hexagonal lanthanum oxide, complex of lanthanum-site zirconium and a missing oxygen atom, charge 0, spin 1/2, on the O site with 4 La at a mean 2.39 Å, about Cs symmetry, nucleus: La with 7 O at 2.36 to 2.69 Å, 5.85 Å from the atom with the most spin / PBEsol on HSE06 geometries (remark: this charge is never the stable one) / net spin within the atom's Voronoi cell 0.013 electrons
fluorinated monoclinic HfO2(-111), with 18.3 F per nm², ligand transfer F* + AlCl(CH3)2 → CH3* + AlFCl(CH3), which hands CH3 to a top Hf atom (originally bonded to 5 F and 3 O), 1.31 nm² cell / HSE06-D3(BJ)//r2SCAN+rVV10 (remark: r2SCAN+rVV10 missed its lab check on barriers; a higher saddle may lie on the way; a more strongly bound state lies off this path; other bonds change too; the barrier may be largely the molecule's release from another site; the starting site has a lower form; the surface is metastable, as it has a lower form) / overall activation barrier including product desorption (maximum energy increase from any state to a subsequent one) 1.89 eV
α-cristobalite SiO2(101) with a single-silanol density of 4.9 nm⁻², band of the rock of CH3 bonded to N (mixed with the antisymmetric N-C stretch of CH3 bonded to N; the 3rd highest in wavenumber of 3 such; one mode per cell) at the reacting site after the step O-SiMe3* + Sn(NMe2)4 → O-Sn(NMe2)3* + SiMe3(NMe2) (earlier: SiMe3(NMe2) binds at O-H and loses NMe2 as HNMe2), lateral cell size 1.6 nm² / rev-vdW-DF2 (remark: such values missed their lab check in r2SCAN+rVV10; the product may have lower forms) / wave number (harmonic) 1029 cm-1
zinc-blende Si0.5Ge0.5, silicon-site chromium, an ordered alloy, charge -1, spin 3/2, about C3v symmetry, nucleus: Ge with 4 Si at 2.40 to 2.41 Å, 6.06 Å from the atom with the most spin, mean of 6 alike / HSE06 (remark: may be spin-contaminated; the isotropic part lacks core polarization) / ⁷³Ge hyperfine principal value A_1 (ordered by increasing magnitude) 1.42 MHz / intermediate-magnitude principal value of the ⁷³Ge hyperfine tensor 1.46 MHz / ⁷³Ge principal hyperfine coupling constant (largest in magnitude) 2.38 MHz
amorphous multicomponent oxide with In, Ga and Zn cations in a mole ratio of 1:3:6, Zn atom (bonded to 4 O and 1 H; to 4 O without the defect; 1.87 Å from the defect) at an O vacancy holding one H (charge -1; as H on metal; the missing O was bonded to 2 Ga and 1 Zn; nearest metals Ga at 1.7 Å, Zn at 1.9 Å, Ga at 2.5 Å, Zn at 3.2 Å and Ga at 3.3 Å) / LAK on r2SCAN geometries (remark: such values missed their lab check; a learned potential made the glass; it may ionize in a larger cell; metals trap two of the electrons, and in HSE06 such forms are almost never as stable as charge +1) / ⁶⁷Zn NMR quadrupolar coupling parameter C_Q -25.5 MHz
Rh(hfac)(CO)2* → Rh(hfac)(CO)* + CO* on Rh(111) + 7.6 H/nm², 1.57 nm² cell, hfac: hexafluoroacetylacetonate / harmonic transition-state theory on optB88-vdW//rev-vdW-DF2 (remark: the same calculation in rev-vdW-DF2 missed its lab check on clean surfaces' barriers; the barrier may be too high, as the path starts above the reactants' lowest state; may be too fast, as any rise to the separated fragments isn't counted) / log10 of the forward rate constant in s⁻¹ at 200 °C 9.3 / log10 of the forward rate constant in s⁻¹ at 300 °C 9.9 / log10 of the forward rate constant in s⁻¹ at 400 °C 10.3 / log10 of the reactive sticking probability at 300 °C, assuming no blocking by the layer 0.0
cleavage of the W–O bond by aqueous HF2⁻ in the WO2(OH)-OWO2OH cluster model of WO3, 6 additional explicit water molecules, 1 M etchant, pathway in which the metal first binds the incoming group / r2SCAN-D4/SMD//B3LYP-D4 (remark: this method missed its lab check; includes the metal's uptake of water; the metal may hold too few waters; forms with a further bridge, which can be much lower, were left out) / relative Gibbs energy of the post-reaction complex (25 °C, separated reactants as zero) -82.2 kJ mol⁻¹
amorphous InGaO_x (In/Ga = 3/1), O atom (bonded to 4 In; 2.51 Å from the defect) at interstitial H (charge -1; as H on metal; nearest metals In at 1.8 Å, In at 1.9 Å, In at 3.0 Å, In at 3.1 Å and In at 3.1 Å) / HSE06 on r2SCAN geometries (remark: such values missed their lab check; a learned potential made the glass; usually not the lowest form at this charge) / oxygen-17 quadrupolar coupling C_Q 2.04 MHz
MgZnSe2 (P-4m2), Gd on Mg's site, an ordered alloy / r2SCAN+rVV10 with HSE06 band edges (remark: this method missed its lab check) / q_max (stable charge states) 1 e / lowest stable defect charge state 0.00 e
uncovered (10-10) surface of beta-phase Si3N4, etch step CCl4(g) → CCl3 (near the surface, with no covalent bond to it) + Cl (on 1 Si), with the surface's N-Si and N-Si parted (CCl4 breaking its C-Cl bond), periodic slab with a lateral area of 1.32 nm² / r2SCAN+rVV10 (remark: a lower product lies off this path; charges from the smooth valence density) / total Bader charge of the gas-derived atoms in the adsorbed product state -0.77 e
Si2N2O (Cmc21), B on Si's site next to O on N's site, charge -1, spin 1/2, about C1 symmetry, nucleus: N with 1 B at 1.54 Å and 2 Si at 1.69 to 1.71 Å, 1.54 Å from the atom with the most spin / r2SCAN on HSE06 geometries (remark: this charge is never the stable one) / ¹⁴N quadrupole coupling constant e²qQ/h -2.09 MHz / net spin within the atom's Voronoi cell 0.061 electrons
Al2SiO5 on GaN(0001), Ga dangling bond (backed by three N) with Ge in place of the Ga (charge +1; spin moment 1 μB; 0.9 Å into the GaN from the interface at the Ga face (0001) of GaN; nearest its centre are Ge at 0.0 Å, N at 1.9 Å and N at 1.9 Å) in a stack / PBEsol on HSE06 geometries (remark: atoms' shifts narrowly missed their lab check; one small model of the interface) / initial-state contribution to the defect-induced N 1s binding-energy shift ΔE_B of an individual atom 1.9 Å from the defect center (algebraically 3rd highest of 3 distinct shifts at that distance) 0.88 eV / initial-state N 1s core-electron binding energy shift (ΔCEBE) induced by the defect on one atom lying 1.9 Å from its centre, the 2nd of 3 classes at that radius from highest to lowest value 1.03 eV / defect-induced N 1s BE shift without final-state effects (one atom 1.9 Å from the defect center, maximum signed value of the 3 site types there) 1.15 eV / defect-induced initial-state ΔE_B(O 1s) for one atom at a distance of 3.1 Å from the defect center 0.67 eV / defect-induced Ga 2p XPS binding energy shift in the initial-state approximation, averaged over the 5 atoms forming the lower-valued of 2 sets located 3.2 Å from the center of the defect 0.51 eV / change in Ga 2p binding energy on introducing the defect (initial-state model, 2-atom average for the higher-valued of 2 kinds of site 3.2 Å from the defect centre) 0.58 eV
Si–Si bond rupture in aqueous medium with HF2⁻ as the etching species (silicon represented by the cluster SiH(SiH3)2–SiH3), microsolvated by 2 extra waters, 1 mol/L etchant, associative route / LC-ωPBE-D3(BJ)/SMD//B3LYP-D4 (remark: this method missed its lab check) / overall free-energy barrier ΔG‡ (25 °C, largest climb from the reactants or any earlier minimum) 120.7 kJ mol⁻¹ / lg(k/s⁻¹) per bond from Eyring theory at 25 °C and c(etchant) = 1 mol/L -8.4
bulk AgCl (Fm-3m), etch reaction AgCl(s) + CO(g) → AgCl(CO)(g) / RPBE//r2SCAN+rVV10 (remark: only r2SCAN+rVV10 has a lab check's verdict) / overall reaction energy per atom removed -0.10 eV
wurtzite gallium nitride, complex of gallium-site beryllium and gallium-site manganese, charge +1, Cs symmetry, local vibrational mode: the highest of 3 found about its light atoms, in a phonon gap / PBEsol at r2SCAN's lattice (remark: its lab check passed, but had no case like this) / wave number within the harmonic approximation 456 cm-1
gas-phase dissociative electron attachment e⁻ + Zr(tBu)(OMe)3 → Zr(OMe)3⁻ + tBu / PBE0-D3(BJ)//ωB97X-D3(BJ) (remark: not checked against measurements) / thermochemical onset at 0 K 2.25 eV
GaEt3 adsorbed on fluorinated β-Ga2O3(010), with 2.9 terminal F and 8.7 bridging F per nm², coverage 0.73 per nm², reacted: split into GaC4H10 (on F) and C2H5 (on Ga), 1 Ga-C bond opened / RPBE-D3//r2SCAN+rVV10 (remark: not checked against measurements; the surface is metastable, as it has a lower form; other products may be lower) / adsorption energy with surface reaction, referenced to the gas-phase molecule (exothermic negative) -2.48 eV
2H-aluminum nitride, complex of aluminum-site boron and aluminum-site calcium, charge state -1 / r2SCAN / mean Bader charge on 2 N atoms at 3.0 Å from the defect centre -2.31 e / net Bader charge of one nitrogen atom located 3.6 Å from the centre of the defect -2.33 e / mean Bader charge on 2 Al atoms at 3.8 Å from the defect centre 2.39 e / net Bader charge of one aluminum atom located 4.2 Å from the centre of the defect 2.39 e / net Bader charge of one aluminum atom located 4.4 Å from the centre of the defect 2.40 e
Si(100)-(2×1), with one Br on each dimer atom, etch step (*Si)2(*SiBr)SiBr + H2O(g) → (*Si)2(*SiBr)Si(OH) + HBr(g) (H2O replacing Br), 1.18 nm² cell / HSE06-D3(BJ)//r2SCAN+rVV10 with a ωB97M-V cluster correction (remark: not checked against measurements) / adsorption energy ΔE_ads of the unreacted species (more negative = more strongly bound) -0.27 eV / reaction energy ΔE_r (free reactants → free products) 0.20 eV / adsorbed product complex energy with respect to the isolated reactants -0.08 eV / E_des of the gaseous product 0.28 eV
amorphous In-Ga-Zn oxide (In:Ga:Zn = 2:1:2), Zn atom (bonded to 4 O; to 5 O without the defect; 2.20 Å from the defect) at an O vacancy with one H 2.9 Å away (charge -1; as H on metal; the missing O was bonded to 2 Ga and 1 Zn; the metals nearest to the vacant site are In at 2.1 Å, In at 2.1 Å, Zn at 2.2 Å, Zn at 3.3 Å and Ga at 3.4 Å) / HSE06 on r2SCAN geometries (remark: such values missed their lab check; a learned potential made the glass; it may ionize in a larger cell; metals trap two of the electrons, and in HSE06 such forms are almost never as stable as charge +1; includes a lasting rearrangement of the glass) / ⁶⁷Zn NMR quadrupolar coupling parameter C_Q -29.6 MHz
bilayer of GaSe-type Ga2SSe (S-Ga-Ga-Se from the bottom) in AbbA CbbC stacking, atomic planes listed from the bottom, A/B/C for anions and a/b/c for cations / optB86b-vdW (remark: not checked against measurements; sensitive to the choice of valence shells) / relative stacking energy (reference: AbbA BaaB) -1.51 meV per unit cell / distance from the top atomic plane of the lower layer to the bottom atomic plane of the upper layer 3.153 Å
Al(N(CH3)2)3 adsorbed on Al-terminated RuAl(100) precovered with 2.5 (Cp) per nm², simulation cell of 1.61 nm² in the surface plane / rev-vdW-DF2 / q_Bader(ads) -0.43 e / Δφ on adsorption 0.02 eV / highest harmonic wavenumber of the adsorbate 3083 cm-1
LiF(100), ligand transfer F* + SiI4 → I* + SiFI3, which hands I to a top Li atom (originally bonded to 5 F), 1.18 nm² cell / transition-state theory on rev-vdW-DF2//r2SCAN+rVV10 (remark: r2SCAN+rVV10 missed its lab check on barriers; the products lie above the transition state) / log10(rate/s⁻¹) per free site, from the gas at 1 Torr and 150 °C -8.5 / log10(rate/s⁻¹) per free site, from the gas at 1 Torr and 250 °C -6.9 / log10(rate/s⁻¹) per free site, from the gas at 1 Torr and 350 °C -5.7 / log10 of the surface reaction rate constant in s⁻¹ at 150 °C, from the adsorbed state 0.1 / log10 of the surface reaction rate constant in s⁻¹ at 250 °C, from the adsorbed state 2.5 / log10 of the surface reaction rate constant in s⁻¹ at 350 °C, from the adsorbed state 4.1
amorphous HfAl2O5 network, reaction Hf-O + HBr → Hf-Br + H-O of one molecule with one Hf-O bond, one bond selected for low TS and product energies, r = 2.04 Å, CN(attacked Hf) = 7 O, CN(leaving O) = 3 Hf, angles to the bond at the leaving atom 99° and 111° / PBE0-D3(BJ) on r2SCAN+rVV10 geometries (remark: a learned potential made the glass; the molecule falls apart with no barrier) / theoretical Γ-point band gap of the product supercell 6.17 eV